DFT results

the reaction Ru(C6H6)(chd)* → Ru(cyclo[CCHCHCHCHCH])(chd)* + H* on Ru(10-11) (chd: 1,3-cyclohexadiene) was studied in harmonic transition-state theory on RPBE//rev-vdW-DF2 (remark: an adsorbate's ring lies on the surface, and has nearly left its metal), where its log10 of the backward rate constant in s⁻¹ (300 °C, per site at unit coverages) equals -12.3.